Calculated properties

regular Si–O bond near the interface of orthorhombic-phase Hf<sub>0.5</sub>Zr<sub>0.5</sub>O<sub>2</sub>(100) on amorphous SiO<sub>2</sub>, 0.6 Å into the amorphous SiO2 from interface 1, total charge 0, reaction: among the atoms of Si-O + NH3, a step that breaks Hf-O, Hf-O and N-H and forms Hf-O and O-H by HISS (remark: one path at one site in one model; not checked against measurements) → energy of the reaction-path starting point relative to the neutral site and NH<sub>3</sub> at infinite separation -1.47 eV, E<sub>FS</sub> relative to neutral site + NH<sub>3</sub>(g) 1.04 eV